monoclinic C6H8O4Zn in P2/c, No. 13 by HSE06 hybrid DFT -> calculated bandgap energy 6.87 eV
trigonal Hf2In3Pd4 in P-3m1, No. 164 by r2SCAN meta-GGA -> L* 73, colour parameter a* 0.00, yellowness (b*) 2, colour coordinate C* (CIELAB) 2
triclinic Ba2HO6Pu in P1, No. 1 by r²SCAN shifted to the HSE06 gap -> refractive index for 589 nm light polarised at an angle of 51° to the a-axis 2.02, refractive index at 589 nm in a direction 11° from the b axis 2.10, refractive index (589 nm, 18° from c) 2.11
rhombohedral Ba3O9Rh2Ru in R3m, No. 160 by r2SCAN meta-GGA -> rigidity modulus 46.1 GPa, Young's modulus 121 GPa, Poisson's ratio (μ) 0.31, density 6.90 g/cm3, incompressibility K 109 GPa, universal elastic anisotropy index 0.58